compound	symmetry	case	theory	remark	surface energy σ [J/m²]
cubic GaCoRuV(110) slab	F-43m, cubic	4.1 Å film	r2SCAN	doubtful	2.18